r²SCAN gives an In atom (bonded to 5 O; to 6 O without the defect; 2.97 Å from the defect) at interstitial H (charge +1; as a hydroxyl; nearest metals In at 2.8 Å, Zn at 2.9 Å, In at 3.0 Å, Zn at 3.0 Å and In at 3.1 Å) in low-density amorphous InGaZnO<sub>4</sub> (5.24 g/cm³) (remark: such values missed their lab check, which had only other elements; a learned potential made the glass; includes a lasting rearrangement of the glass) a quadrupole coupling C_Q of ¹¹⁵In of 273 MHz and a field-gradient asymmetry η of 0.48.